Computed values

| Formula | Space group | Case | Method | Remark | Result |
|---|---|---|---|---|---|
| O2 S3 Sb2 Sr2(001) slab | C2/m, No. 12 | half a layer of S termination above Sb, from the bulk band edges | HSE06 | - | valence band maximum below the vacuum level 5.39 eV |
| gamma-Y2Si2O7 | P21/c | Pr on Y's site, in the growth that favours it most | r²SCAN with HSE06 band edges | - | defect formation energy with E_F halfway between the VBM and CBM 0.29 eV |
| O1 Pu1 Se2 Sn1 | P4/nmm, No. 129 | - | r²SCAN+rVV10 | - | net magnetic moment μ 0.90 Bohr magnetons per atom |
| O11 P2 W2 | Pnma, No. 62 | oxygen-site fluorine (F_{O}), 4c site (0.49, 0.25, 0.11) | r²SCAN with HSE06 band edges | further charges may be stable | ZPL energy for hole capture by the 0 charge state 3.06 eV; structural relaxation energy after a defect of charge 0 captures a hole 0.72 eV; average vibrational quantum for hole capture by a center of charge 0 106 meV; lower limit of the Huang-Rhys parameter for hole capture at q = 0 6.8; ΔE_b (classical, nonradiative hole capture, q = 0) 1.90 eV; peak photon energy emitted if hole capture by the 0 charge state is radiative 2.34 eV |
| ZnSn(As₁₋ₓPₓ)₂ (x = 0.625) | I4̄2d, No. 122 | randomly mixed alloy | r²SCAN+rVV10 | - | atomic volume 23.3 Å3/atom |
| Lu1 O6 Y3 | C2, No. 5 | yttrium vacancy defect (v_{Y}), 4c site (0.0, 0.28, 0.25) | HSE06 | - | (+2/+1) charge transition level above the VBM 0.54 eV; (+2/+1) charge transition level below the CBM 5.05 eV; (+1/0) charge transition level above the VBM 1.27 eV; (+1/0) charge transition level below the CBM 4.32 eV; (-2/-3) charge transition level above the VBM 1.64 eV; (-2/-3) charge transition level below the CBM 3.95 eV |
| tetragonal Heusler Rh₂MnSb(112) slab | - | Rh₂MnSb termination above Rh₂MnSb | r²SCAN | - | electron work function 4.44 eV |
| powellite (CaMoO₄) | - | interstitial hydrogen atom (Hᵢ) | DD-RSH-CAM | - | full width at half maximum of the emission band at 300 K for hole capture at charge 0 0.79 eV |